When trigonal Rh2In2Sn intermetallic (P-3m1) (+3% biaxial (0001) strain at constant perpendicular cell length) is calculated with HSE06 (remark: without LO-TO splitting), the maximum zone-center phonon frequency (no LO-TO splitting) is 181 cm⁻¹.

We ran r2SCAN on tetragonal TaMoVCrC2 (P4mm) and found that its calculated energy gap is 0.0 eV.